DFT results

Q: What does PBEsol give for a monolayer of AlGaSe3 adopting the α-In2Se3 structure, layer sequence Se–Ga–Se–Al–Se from top to bottom (fixed-lattice uniform reversal, polar form with bottom tetrahedral metal) (remark: not checked against measurements)?
A: The switching barrier from the polar form is 7.28 meV per 5-atom cell and the reversed-to-polar switching barrier is 397.27 meV per 5-atom cell.